formula & space group & case & theory & remark & result \\
\hline
In2Al3P2As3 & C2 & (100) surface, 4.5 Å film & PBEsol & - & calculated band-gap energy 0.00 eV \\
Hf$_{2}$ZrIn$_{4}$ & P4/mbm, No. 127 & - & PET-MAD-S 1.6 (machine-learned potential) & - & Voigt–Reuss–Hill shear modulus 45.15 GPa; Young's modulus E in the Hill approximation 114.5 GPa; C11 161.2 GPa; C12 33.48 GPa; C13 49.40 GPa; C33 156.2 GPa \\
Ti$_{3}$Pd$_{4}$Ag & Pmma, No. 51 & substitutional Au on the Pd site (Au$_\text{Pd}$) (site 2 of 2), 1-in-16 replacement & r2SCAN & - & a 9.159 Å; length of lattice vector b 5.690 Å; cell length c 4.775 Å; average bond length at the dopant site (12 nearest neighbors) 2.827 Å; relative change in mean atomic volume 0.525 % \\
La3Te4 & I-43d & - & HSE06 & - & DOS within ~0.4 eV of E$_{F}$ 0.639 states/eV per atom \\
Ti2PtAgAl2 (11-20) & P-6m2 & 8.8 Å thick film & r2SCAN & - & average nearest-neighbor distance 2.608 Å; slab thickness between the outermost nuclei 7.051 Å; shortest nearest-neighbor distance 2.488 Å \\
NbW$_{2}$S$_{3}$Se$_{3}$ & P3m1, No. 156 & - & optB86b-vdW & - & DOS within ~0.4 eV of E$_{F}$ 0.265 states/eV per atom \\
SrZnSn$_{2}$ & P2$_{1}$/m, No. 11 & (010) surface, 4.5 Å thin film & r²SCAN+SOC & - & vacuum work function 4.05 eV \\
AgCuCdGeSe4 & I-4 & Au substituting for Cd, 1 in 4 & PET-MAD-S 1.6 (machine-learned potential) & - & energy of substitution 1.71 eV \\
ZrMo$_{2}$Se$_{4}$Te$_{2}$ & - & neutral missing Te atom (V$_\text{Te}$) (next to 1 Mo and 2 Zr) in a sheet, 27 atoms/cell & SCAN+rVV10 & - & DOS within ~0.4 eV of E$_{F}$ 0.394 states/eV per atom \\
FeRuZn$_{6}$ & Cmcm, No. 63 & - & LDA & not the ground state & magnetization M 0.23 μB/atom \\
LaAg2Al2 & P4/nmm & (100) surface, 11.0 Å film & HSEsol & - & calculated band-gap energy 0.00 eV \\
Fe$_{5}$GaGe$_{2}$ & I4/mmm, No. 139 & neutral missing Fe atom (V$_\text{Fe}$) (next to 8 Fe), 32 atoms per supercell, pure elements as reference & rev-vdW-DF2 & doubtful: it includes the strain energy of another functional's geometry & formation energy 1.81 eV \\
MgIrAgIn & F$\bar{4}$3m, No. 216 & - & r2SCAN & - & E$_{f}$ -0.23 eV atom⁻¹ \\
V$_{6}$Cr$_{5}$In & Immm, No. 71 & - & HSE06 & - & cell volume per atom 12.8 Å³ per atom \\
V5Mn6Ga & C2/m & Ta substituting for V (site 2 of 3), 1 in 10 & PBEsol & doubtful: it relaxed to a cell whose proportions differ from the given one's by over 8% & energy of substitution 0.38 eV \\
YCo$_{4}$Sn$_{6}$ & I$\bar{4}$2m, No. 121 & - & PBEsol+DMFT & - & largest screened d-shell local moment in the paramagnetic phase 0.146 μ_B; maximum short-time (τ = 0) d-shell moment 1.359 μ_B; quasiparticle mass enhancement 1/Z 1.297 \\
YSi2 & P6/mmm & Li substituting for Si, 1 in 16 & r2SCAN & - & DOS within ~0.4 eV of E$_{F}$ 0.439 states/eV per atom \\
Zr2NbPd & P4/mmm & (110) surface, 9.5 Å film & r²SCAN+SOC & - & calculated band-gap energy 0.00 eV \\
HgNO$_{3}$I & Pnma, No. 62 & ultrathin sheet, 1L nanosheet & rVV10 & - & electron affinity 4.33 eV \\
MoPtNi2 & I4/mmm & neutral Ni vacancy, 32-atom cell, from the pure elements & optB88-vdW & doubtful: it includes the strain energy of another functional's geometry & formation energy 1.48 eV \\
Zr$_{3}$Ta$_{2}$AlC$_{2}$ & P3m1, No. 156 & (11$\bar{2}$0) surface, 6.3 Å thin film & HSE06 & - & calculated band-gap energy 0.00 eV \\
LaTiO$_{3}$ & P$\bar{1}$, No. 2 & neutral missing La atom (V$_\text{La}$), 30 atoms/cell & HISS+SOC & - & DOS within ~0.4 eV of E$_{F}$ 0.112 states/eV per atom \\
Sc$_{3}$Ni$_{4}$Ge$_{4}$ & Immm, No. 71 & neutral missing Sc atom (V$_\text{Sc}$) (6-fold site), 33 atoms/cell & r²SCAN+rVV10 & doubtful: the average over energy may be far from the value at the Fermi level itself, and can even change the other way & DOS within ~0.4 eV of E$_{F}$ 0.505 states/eV per atom \\
Nb$_{3}$V$_{4}$Sn$_{2}$ & P$\bar{3}$m1, No. 164 & (11$\bar{2}$0) surface, 6.7 Å thin film & PBEsol & - & vacuum work function 4.42 eV \\
MgPb$_{3}$Sn$_{2}$Se$_{6}$ & P3m1, No. 156 & neutral missing Se atom (V$_\text{Se}$) (site 5 of 6), 36 atoms/cell & LAK & - & calculated width of the largest electronic gap close to E$_{F}$ 0.430 eV; calculated highest occupied to lowest unoccupied eigenvalue gap 0.430 eV \\
Y$_{2}$Pt$_{6}$P & R$\bar{3}$m, No. 166 & (10$\bar{1}$1) surface, 14.0 Å thin film & r2SCAN & - & average nearest-neighbor distance 2.483 Å; slab thickness between the outermost nuclei 11.92 Å; shortest nearest-neighbor distance 2.306 Å \\
BaLa2Pt & R-3m & (11-20) surface, 10.6 Å film & r²SCAN+SOC & - & vacuum work function 2.63 eV \\
Ti$_{2}$MoC$_{2}$Si & P3m1, No. 156 & substitutional Ga on the Si site (Ga$_\text{Si}$) (6-fold site), 1-in-8 replacement & HSE12s & - & DOS within ~0.4 eV of E$_{F}$ 0.302 states/eV per atom \\
Pd$_{2}$Au$_{5}$Zn & Pbam, No. 55 & substitutional Pt on the Au site (Pt$_\text{Au}$) (site 3 of 3), 1-in-20 replacement & r²SCAN+rVV10 & - & DOS within ~0.4 eV of E$_{F}$ 0.292 states/eV per atom \\
NbPtS3Se & Pm & - & r²SCAN+D3(BJ) & - & a 5.656 Å; length of lattice vector b 3.477 Å; cell length c 5.917 Å; density ρ 6.611 g/cm3; average nearest-neighbor distance 2.419 Å; average distance between Se and its 4 nearest neighbours 2.733 Å \\
RhPCl$_{2}$ & P3m1, No. 156 & ultrathin sheet, 1L nanosheet & PET-OMat-S+D3(BJ) (machine-learned potential) & - & cleaving energy 0.23 J/m^2 \\
Sc$_{4}$InAl$_{2}$N$_{7}$ & Cm, No. 8 & - & r2SCAN & - & a 13.58 Å; length of lattice vector b 3.115 Å; cell length c 7.658 Å \\